First-principles data

- Sn<sub>8</sub>AgAu<sub>6</sub>(10-11) [R-3, #148], 13.1 Å thick film: HSE06 hybrid DFT E<sub>vac</sub> − E<sub>F</sub> 4.4 eV
- Ag<sub>2</sub>LiSbSe<sub>4</sub> [I-4, #82]: r2SCAN meta-GGA lattice parameter a 6.041 Å, c-axis lattice parameter 11.69 Å
- Nb2Ir2GaBi [Fdd2], Co substituting for Ir, 1 in 8: HSE06 hybrid DFT computed largest E<sub>g</sub> near the Fermi energy 1.077 eV, computed energy of the lowest unoccupied state relative to the highest occupied state 1.077 eV
- CrNaK<sub>2</sub>H<sub>6</sub>(1 1 0) [Fm-3m, #225], 11.4 Å thick film: GGA-PBEsol ionization potential 4.1 eV
- GeAs2Te4 [R-3m], B substituting for Ge, 1 in 4: HSE06 hybrid DFT (remark: doubtful: it includes the strain energy of another functional's geometry) ΔE<sub>sub</sub> 2.1 eV
- Sc6P2Te3S [P-1]: r2SCAN+SOC density of states N(E) averaged over approximately E<sub>F</sub> ± 0.4 eV 0.450 states/eV per atom
- MgSr<sub>2</sub>S<sub>3</sub>(10-10) [P-3m1, #164], 14.0 Å thick film: r2SCAN meta-GGA surface energy per unit area 0.9 J/m2
- InAu<sub>5</sub>Mn [P4/mmm, #123]: GGA-PBEsol (remark: doubtful) magnetocrystalline anisotropy per atom (positive favours an easy axis over an easy plane) -0.009 meV atom⁻¹, MCA energy density (+ easy axis, − easy plane) -0.076 MJ/m³